Li3PtIn3O8 (R-3m) | r2SCAN meta-GGA | unsigned quadrupole coupling constant (QCC) of In 156 MHz | highest In NQR frequency 25.9 MHz
Bi7O5F11 (C2) | r2SCAN meta-GGA | energy separation ΔE to the next valence band 0.11 eV